First-principles data

wurtzite AlN [P63mc], N on Al's site, charge -2, spin 1, about Cs symmetry, nucleus: N with 1 N at 1.33 Å, part of the defect and with the most spin; HSE06 hybrid DFT; ¹⁴N Fermi contact hyperfine constant 25.6 MHz; b(¹⁴N) in A∥ = a + 2b -19.5 MHz; ¹⁴N quadrupole coupling constant e²qQ/h 0.73 MHz; EFG asymmetry (V_xx − V_yy)/V_zz 0.75; site spin magnetisation (Voronoi-cell integration) 1.363 electrons; s-orbital spin population in the atom's PAW sphere 0.035 electrons
β-Si₃N₄, silicon-site manganese, charge -1, spin 2, about Cs symmetry, nucleus: N with 2 Si at 1.69 to 1.70 Å and 1 Mn at 1.85 Å, 1.85 Å from the atom with the most spin; r²SCAN on HSE06 geometries (remark: in a test radical the isotropic part was over 25% off the all-electron value); ¹⁴N Fermi contact hyperfine constant -3.23 MHz; b(¹⁴N) in A∥ = a + 2b -1.00 MHz
c-BN, boron vacancy, charge -2, spin 1/2, about C3v symmetry, nucleus: N with 3 B at 1.52 Å, with the most spin; r²SCAN on HSE06 geometries (remark: in a test radical the isotropic part was over 25% off the all-electron value); ¹⁴N Fermi contact hyperfine constant 71.1 MHz; b(¹⁴N) in A∥ = a + 2b 33.9 MHz
wurtzite GaN [P63mc], vacancy of N, charge 0, spin 1/2, about Cs symmetry, nucleus: N with 4 Ga at 1.94 to 1.95 Å, 3.82 Å from the atom with the most spin, mean of 2 alike; r²SCAN on HSE06 geometries (remark: in a test radical the isotropic part was over 25% off the all-electron value); ¹⁴N Fermi contact hyperfine constant 22.2 MHz; b(¹⁴N) in A∥ = a + 2b 1.72 MHz